Compound  Symmetry  System  Theory  Result
La₂BaTe₄  Cmcm, orthorhombic  -  optB86b-vdW  computed widest gap near the Fermi level 0.867 eV; computed gap between filled and empty levels 0.867 eV
MgSc3Pd2  P4/mmm  (110) surface, 9.5 Å film  DFT-r2SCAN  surface energy 1.2 J/m²